Computed values

Task: estimate the r2SCAN result for Mg4Rh2In3 (space group C2/m).
Answer: cell volume per atom 19.6 A^3/atom

Q: What does r2SCAN give for Gd₂RuPt (space group P4/mmm, tetragonal)?
A: The cell volume per atom is 20.8 A^3/atom.

Task: estimate the r2SCAN result for Na₂UZr₂S₆ (space group C2/m, monoclinic).
Answer: cell volume per atom 23.0 A^3/atom

Q: What does r2SCAN give for Ta4C2AsP (space group P-6m2)?
A: The cell volume per atom is 13.8 A^3/atom.